First-principles data

When Na8SnO6 (#148) is calculated with r2SCAN+rVV10, the specific capacity for sodium removal in the first oxidation step is 202 mAh/g and the gravimetric sodium storage capacity in the initial reduction step is 134 mAh/g.